Q: What does r2SCAN meta-GGA give for AgNiS4 (space group P2/c)?
A: The absorption of a small sphere in water (400 to 700 nm) is 14 μm²/μm³ and the absorption of a small sphere in water (700 to 1350 nm) is 8.3 μm²/μm³.

Task: estimate the r2SCAN meta-GGA result for ZrNb3B4 (space group Pmm2).
Answer: absorption of a small sphere in water (400 to 700 nm) 13 μm²/μm³ and absorption of a small sphere in water (700 to 1350 nm) 4.6 μm²/μm³

Q: What does r2SCAN meta-GGA give for YbRh2SiP (space group I4mm)?
A: The absorption of a small sphere in water (400 to 700 nm) is 19 μm²/μm³ and the absorption of a small sphere in water (700 to 1350 nm) is 5.8 μm²/μm³.

Q: What does r2SCAN meta-GGA give for Pd3S (space group I-4)?
A: The absorption of a small sphere in water (400 to 700 nm) is 16 μm²/μm³ and the absorption of a small sphere in water (700 to 1350 nm) is 4.9 μm²/μm³.

Task: estimate the r2SCAN meta-GGA result for LuNi (space group Pnma).
Answer: absorption of a small sphere in water (400 to 700 nm) 17 μm²/μm³ and absorption of a small sphere in water (700 to 1350 nm) 4.8 μm²/μm³

Q: What does r2SCAN meta-GGA give for Sc3Fe7B2 (space group R-3m)?
A: The absorption of a small sphere in water (400 to 700 nm) is 15 μm²/μm³ and the absorption of a small sphere in water (700 to 1350 nm) is 4.2 μm²/μm³.

Task: estimate the r2SCAN meta-GGA result for ZrFeNiSi2 (space group I-4m2).
Answer: absorption of a small sphere in water (400 to 700 nm) 16 μm²/μm³ and absorption of a small sphere in water (700 to 1350 nm) 6.5 μm²/μm³

Q: What does r2SCAN meta-GGA give for TaNiIr (space group Cmcm)?
A: The absorption of a small sphere in water (400 to 700 nm) is 12 μm²/μm³ and the absorption of a small sphere in water (700 to 1350 nm) is 4.7 μm²/μm³.

Q: What does r2SCAN meta-GGA give for Mn3Sn (space group Fm-3m)?
A: The absorption of a small sphere in water (400 to 700 nm) is 15 μm²/μm³ and the absorption of a small sphere in water (700 to 1350 nm) is 5.5 μm²/μm³.

Q: What does r2SCAN meta-GGA give for Y5Ir3 (space group P6_3/mcm)?
A: The absorption of a small sphere in water (400 to 700 nm) is 15 μm²/μm³ and the absorption of a small sphere in water (700 to 1350 nm) is 4.4 μm²/μm³.

Q: What does r2SCAN meta-GGA give for BaCaPdAu (space group R3m)?
A: The absorption of a small sphere in water (400 to 700 nm) is 27 μm²/μm³ and the absorption of a small sphere in water (700 to 1350 nm) is 6.8 μm²/μm³.

Task: estimate the r2SCAN meta-GGA result for MgHf3Zn4 (space group Pmmm).
Answer: absorption of a small sphere in water (400 to 700 nm) 14 μm²/μm³ and absorption of a small sphere in water (700 to 1350 nm) 4.3 μm²/μm³

Q: What does r2SCAN meta-GGA give for Sc3Ta2WC6 (space group C2/m)?
A: The absorption of a small sphere in water (400 to 700 nm) is 15 μm²/μm³ and the absorption of a small sphere in water (700 to 1350 nm) is 7.1 μm²/μm³.

Q: What does r2SCAN meta-GGA give for Y6SbS4 (space group Cmcm)?
A: The absorption of a small sphere in water (400 to 700 nm) is 33 μm²/μm³ and the absorption of a small sphere in water (700 to 1350 nm) is 7.7 μm²/μm³.

Q: What does r2SCAN meta-GGA give for Nb3NiAl3Ge2 (space group P-62m)?
A: The absorption of a small sphere in water (400 to 700 nm) is 13 μm²/μm³ and the absorption of a small sphere in water (700 to 1350 nm) is 3.2 μm²/μm³.

Q: What does r2SCAN meta-GGA give for ScHfTa2C4 (space group P2/m)?
A: The absorption of a small sphere in water (400 to 700 nm) is 12 μm²/μm³ and the absorption of a small sphere in water (700 to 1350 nm) is 12 μm²/μm³.